We ran r2SCAN on Al2InGaSe6 (space group P-3m1) and found that its formation enthalpy is -0.67 eV/atom.
We ran PBEsol on Heusler LiAg2In and found that its N(E) within ~0.2 eV of EF is 0.273 states/eV per atom, its average band velocity magnitude at EF is 12.57 10⁵ m/s, its orientationally averaged unscreened plasma frequency is 8.219 eV and its direction-averaged ρλ is 9.411 10⁻¹⁶ Ω m².